Calculated properties

We ran r²SCAN+rVV10 on a Si atom (in Cl3Si; bonded to 3 Cl, and to N of the surface) of the adsorbed product of the step Si2Cl6 → SiCl3* + SiCl3* (SiCl3 = trichlorosilyl) on bare AlN(10-10) (coverage 1.08 per nm²) (remark: the product may have lower forms) and found that its shortest bond length Si-Cl is 2.02 Å, its longest bond length Si-Cl is 2.14 Å, its bond length Si-N (to the surface) is 1.69 Å and its height above the adsorbate-free surface's top heavy atom is 1.8 Å.